Simulation summary

rev-vdW-DF2//r2SCAN+rVV10 predicts that the reaction Sn(NMe2)4 → Sn(NMe2)3* + NMe2* (dissociative adsorption) on bare α-quartz SiO2(0001), closed by siloxane bridges (1.44 nm² cell) (remark: r2SCAN+rVV10 missed its lab check on barriers; may be largely strain) has an activation energy from the adsorbed state of 3.30 eV, an ETS relative to separated reactants of 2.74 eV and an energetic span δE, max(Ej − Ei) with state j after state i of 3.30 eV. RPBE//r2SCAN+rVV10 gives the reaction SiHCl* → SiCl* + H* (decomposition of an adsorbed fragment; the group's H moves to a surface Si atom that is two bonds from its site) bridging the two atoms of one dimer (Si and Si) on otherwise uncovered Si₀.₅Ge₀.₅(001)-2×1, commensurate with the silicon lattice at −2.0% strain (2.36 nm² cell) (remark: r2SCAN+rVV10 missed its lab check on barriers; one random arrangement of the alloy) a forward activation energy of 1.14 eV and an activation energy for the back reaction of 0.96 eV. PBE0-D3(BJ) on r2SCAN+rVV10 geometries gives the reaction Nb-O + CH3OH → Nb-OCH3 + H-O of one molecule with one Nb-O bond in Nb₂O₅ in non-crystalline form (at one 1.83 Å bond picked as typical, with the attacked Nb bonded to 5 O, and the leaving O to 2 Nb at an angle of 136° to the bond) (remark: barely checked against measurements; a learned potential made the glass; other bonds change too; probably about 0.2 eV too low, to judge by coupled cluster on molecules; the search is unsure in glasses with a metal; includes the molecule's move from another atom, where it may react more easily; the attacked bond doesn't fully break; the search may have missed a lower form) an activation barrier ΔE‡ referenced to the molecule's most stable precursor state at the bond of 0.94 eV. r2SCAN+rVV10 predicts that the reaction SiH2Cl2(g) → SiHCl2* + H* (dissociative adsorption) at the two atoms of one dimer (bare Si and bare Si) on clean Si(001)-(2×1) (2.36 nm² cell) (remark: this method missed its lab check on barriers) has an activation energy from the adsorbed state of 0.24 eV and an energetic span δE, max(Ej − Ei) with state j after state i of 0.24 eV. r2SCAN+rVV10 gives the etch step (*N)2(*NH)SiF + HF(g) + H2O(g) → (*N)(*NH)SiF2 + *NH + H2O(g) (HF breaking the Si-N back bond (to *N), with H2O as the proton's relay) on F/NH-terminated β-Si₃N₄(0001) (6.0 F/nm², 6.0 NH/nm²) (1.50 nm² cell) (remark: this method missed its lab check on barriers) an activation energy from the adsorbed state of 1.23 eV, a TS energy relative to isolated reactants of 0.17 eV and a reverse activation energy relative to the adsorbed products of 0.64 eV. HSE06-D3(BJ)//r2SCAN+rVV10 gives the etch step (*Ge)GeBr3 + HBr(g) → *GeH + GeBr4(g) (HBr breaking the last Ge-Ge back bond; once the site has reacted with 2 Br2) on (2×1)-reconstructed Ge(100) surface with each dimer atom capped by a single Br (1.28 nm² cell) (remark: r2SCAN+rVV10 missed its lab check on barriers; a barrierless path may exist; a higher saddle may lie on the way; includes the strain of a crowded layer; other bonds change too; the saddle covers only a later part of the step) a reaction barrier relative to the initial structure of the pathway of 0.85 eV and a TS energy relative to isolated reactants of -0.18 eV. rev-vdW-DF2//r2SCAN+rVV10 gives the ligand transfer F* + Si(CH3)3(NMe2) → NMe2* + SiF(CH3)3, which hands NMe2 to a top Hf atom (originally bonded to 5 F and 3 O) on m-HfO₂(1̄11) fluorinated to 18.3 F per nm² (1.31 nm² cell) (remark: r2SCAN+rVV10 missed its lab check on barriers; a lower path may exist; the starting site has a lower form; the surface is metastable, as it has a lower form) an activation energy from the adsorbed state of 1.10 eV, a transition state energy with respect to the separated reactants of 0.62 eV, a reverse activation energy from the adsorbed products of 0.92 eV and an overall barrier including desorption (largest rise from any state to a later one) of 1.10 eV. rev-vdW-DF2 on r2SCAN+rVV10 geometries predicts that the reaction Si-O + H2 → Si-H + H-O of one molecule with one Si-O bond in Zn₂SiO₄ in non-crystalline form (at one 1.6 Å bond picked for a low transition state, with the attacked Si bonded to 4 O, and the leaving O to 1 Si and 1 Zn at an angle of 109° to the bond) (remark: barely checked against measurements; a learned potential made the glass; probably about 0.2 eV too low, to judge by coupled cluster on molecules; the search is unsure in glasses with a metal; reducing the cations instead may be far more favourable; the highest of 2 saddles; includes the molecule's move from another atom, where it may react more easily; a higher saddle may lie on the way) has an activation barrier ΔE‡ referenced to the molecule's most stable precursor state at the bond of 0.95 eV. rev-vdW-DF2//r2SCAN+rVV10 predicts that the ligand transfer F* + HBr → Br* + HF, which hands Br to a top Al atom (originally bonded to 6 F) on alpha-AlF₃ (011̄2), 6-fold coordinated site (1.92 nm² cell) (remark: r2SCAN+rVV10 missed its lab check on barriers; a higher saddle may lie on the way; a lower path may exist) has an activation energy from the adsorbed state of 1.18 eV, a transition state energy with respect to the separated reactants of 0.34 eV, a reverse activation energy from the adsorbed products of 1.32 eV and an overall barrier including desorption (largest rise from any state to a later one) of 1.36 eV. rev-vdW-DF2//r2SCAN+rVV10 gives the reaction Si2H6(g) → SiH3* + SiH3* (dissociative adsorption; SiH3 goes to the Sb atom and SiH3 to the Al atom) at two bonded surface atoms (bare Al and bare Sb) on clean AlSb(110) (1.61 nm² cell) (remark: r2SCAN+rVV10 missed its lab check on barriers) an activation energy from the adsorbed state of 1.38 eV, an ETS relative to separated reactants of 0.78 eV, an activation energy for the back reaction of 1.56 eV and an energetic span δE, max(Ej − Ei) with state j after state i of 1.38 eV. r2SCAN+rVV10 gives the reaction PH3(g) + Cl* → PH2* + HCl(g) (exchange with a surface group; the molecule's H atom bonds to the surface group's Cl atom, and the rest of the molecule stays on the surface) at a surface Ga atom on otherwise bare GaAs(001)-c(4×4)α surface (a neighbouring As bears H, the dimer is the middle one of its block, 1.28 nm² cell) (remark: not checked against measurements; the barrier may be largely the molecule's release from another site) an activation energy from the adsorbed state of 1.68 eV, an ETS relative to separated reactants of 0.84 eV and a reverse activation energy from the adsorbed products of 0.06 eV. HSE06-D3(BJ)//r2SCAN+rVV10 predicts that the ligand transfer F* + AlH(CH3)2 → H* + AlF(CH3)2, which hands H to a top La atom (originally bonded to 9 F) on (0001)-oriented LaF₃ surface (1.33 nm² cell) (remark: r2SCAN+rVV10 missed its lab check on barriers; a higher saddle may lie on the way; a lower path may exist; other bonds change too; the barrier may be largely the molecule's release from another site; the saddle may be that of another motion) has an activation energy from the adsorbed state of 0.88 eV, a transition state energy with respect to the separated reactants of -0.98 eV, a reverse activation energy from the adsorbed products of 0.31 eV and an overall barrier including desorption (largest rise from any state to a later one) of 2.32 eV.